| Compound | Symmetry | System | Method | D(E) averaged from about 0.2 eV below to about 0.2 eV above E_F [states/eV per atom] | Average v_F [10⁵ m/s] | Spin polarization near the Fermi level [%] | Largest single-site spin moment (m_max) [Bohr magnetons] | Strain energy per atom [meV atom⁻¹] | Mean in-plane normal stress in the tension-positive convention [GPa] |
|---|---|---|---|---|---|---|---|---|---|
| GaCo₂Fe | Fm3̄m, #225 | +2.4% biaxial strain in the (001) plane, other dimensions held | DFT (PBEsol) | 0.307 | 5.654 | 47.08 | 2.805 | 17.68 | 9.927 |